DFT results

## CaAg$_2$Te$_2$ (#164)
r2SCAN+SOC results
thermopower S (undoped, a direction, 900 K): -328 uV/K
thermopower S (undoped, c direction, 900 K): -465 uV/K

## Ta$_4$Ir$_5$Sb$_5$ (#82)
HSE06+SOC results
Seebeck coefficient S of the undoped material at 900 K: -310 uV/K